Q: What does r2SCAN+rVV10 give for the etch step (*Ge)2Ge(OH)2 + H2O(g) + H2O(g) → (*Ge)Ge(OH)3 + *GeH + H2O(g) (H2O breaking the Ge-Ge back bond, with a second H2O as the proton's relay; once the site has reacted with 1 H2O) on (2×1) Ge(100) with one hydrogen atom chemisorbed on each atom of the surface dimers (1.28 nm² cell)?
A: The lower bound on the transition state's imaginary frequency is 886 cm-1.